{"compound": "Al2Fe3Ge", "space_group": "P-3m1, trigonal", "method": "DFT-r2SCAN", "net magnetic moment [μB/atom]": 0.00}